DFT results

monoclinic Ge2Zn3O5 (space group Cm, no. 8) / DFT-LDA / average electron effective mass 0.60 m_0
NaAlI4 (space group I-4) / r2SCAN meta-GGA (remark: doubtful) / average electron effective mass 0.47 m_0
rhombohedral BiInS2 (space group R3m, no. 160) / r2SCAN meta-GGA / average electron effective mass 0.49 m_0
orthorhombic Mg2Cd2Se3S (space group Pmm2, no. 25) / DFT (PBEsol) / average electron effective mass 0.24 m_0
MgSc2SeSTe2 (space group P1) / HLE17 / average electron effective mass 2.16 m_0
rhombohedral Li4NCl (space group R-3m, no. 166), -1% biaxial strain in the (0001) plane / DFT (PBEsol) / average electron effective mass 0.42 m_0
cubic YNbO4 (space group F-43m, no. 216) / HSE06 hybrid DFT / average electron effective mass 0.74 m_0
cubic NaSrIrH6 (space group F-43m, no. 216) / r2SCAN meta-GGA / average electron effective mass 0.53 m_0
rhombohedral RbAuF6 (space group R-3, no. 148) / vdW-DF-C09 (remark: doubtful) / average electron effective mass 5.60 m_0
monoclinic BaSrZn4O6 (space group C2/m, no. 12) / DFT (PBEsol) / average electron effective mass 0.28 m_0
triclinic CsSnAlF6 (space group P1, no. 1) / r2SCAN meta-GGA (remark: doubtful) / average electron effective mass 0.94 m_0
PbSb2O6 (space group C2/m) / PBEsol+U / average electron effective mass 0.51 m_0
GeSbO2I (space group I4mm) / revTPSS (remark: doubtful) / average electron effective mass 0.28 m_0
tetragonal K2ZnGeO4 (space group I-4, no. 82) / vdW-DF-C09 / average electron effective mass 0.39 m_0
monoclinic ordered Si1.5Ge1.5N4 (space group Cc, no. 9) / r2SCAN meta-GGA / average electron effective mass 0.38 m_0
CaCd2Zn2Te5 (space group R3m) / r2SCAN meta-GGA / average electron effective mass 0.12 m_0
rhombohedral Al4GaPAs4 (space group R3m, no. 160) / r2SCAN meta-GGA / average electron effective mass 0.33 m_0
rhombohedral Pb2HgSn2S5 (space group R-3m, no. 166) / optB86b-vdW (remark: doubtful: the gap is so narrow that the bands may be inverted) / average electron effective mass 0.24 m_0
SnPbHf2O6 (space group R3m) / revTPSS / average electron effective mass 0.36 m_0
rhombohedral GaAlB2N4 (space group R3m, no. 160) / BLYP / average electron effective mass 0.45 m_0
Mg2CuAlSe4 (space group I-42m) / r2SCAN meta-GGA / average electron effective mass 0.18 m_0
In4GaP5 (space group I-4) / r2SCAN+D3(BJ)-ATM / average electron effective mass 0.09 m_0
monoclinic PbMg3TeSSe2 (space group Cm, no. 8) / r2SCAN meta-GGA / average electron effective mass 0.60 m_0
monoclinic PbCd3Se4 (space group Cm, no. 8) / r2SCAN+rVV10 / average electron effective mass 0.33 m_0
AlGa3GeO8 (space group Cm) / DFT (PBEsol) / average electron effective mass 0.29 m_0
monoclinic Hf3S5Se (space group Cm, no. 8) / HSE06+D3(BJ) (remark: doubtful) / average electron effective mass 0.56 m_0
monoclinic Na2SrBr4 (space group C2/m, no. 12) / PBEsol+D3 / average electron effective mass 0.33 m_0
InPS2Se2 (space group P1) / N12 / average electron effective mass 0.33 m_0
cubic BaRa3F8 (space group Pm-3m, no. 221) / r2SCAN+SOC / average electron effective mass 0.46 m_0
monoclinic Rb2TlInO4 (space group P2/m, no. 10) / DFT (PBEsol) / average electron effective mass 0.27 m_0
orthorhombic Bi2ZrO5 (space group Cmc2_1, no. 36) / HSE06 hybrid DFT / average electron effective mass 0.42 m_0
CdZn5S4Te2 (space group Cm) / r2SCAN meta-GGA / average electron effective mass 0.17 m_0